Computed values

Calculations on a recoiling Si atom in SiGe (F-43m) (bonded to 4 Ge, 144-atom cell at 0 K, kicked along [0.34 0.92 -1], 49° from pointing at a bonded neighbour, on a line that passes 1.0 Å from the Si atom 3.8 Å ahead, one trajectory after a recoil of 10.9 eV) with r²SCAN molecular dynamics yield a PKA displacement at t = 3.92 fs of 0.34 Å, a PKA displacement at t = 5.26 fs of 0.45 Å, a PKA displacement at t = 8.03 fs of 0.67 Å, a PKA displacement at t = 10.97 fs of 0.89 Å, a PKA displacement at t = 17.36 fs of 1.33 Å and a PKA displacement at t = 25.86 fs of 1.86 Å.

With rev-vdW-DF2, we obtain for a 5-atom Cu cluster on the bare α-MoO$_3$(010) surface (unreacted with the surface) (remark: the same calculation in r2SCAN+rVV10 missed its lab check; may include a change of the surface itself; an atom lies within the surface) an energy of the heaped or upright form less the flat-lying form of 0.08 eV.